First-principles data

| Crystal | Symmetry | Theory | Total magnetic moment per atom [μB/atom] |
|---|---|---|---|
| Ca7O2Sn3 | #65 | HSE06 | 0.00 |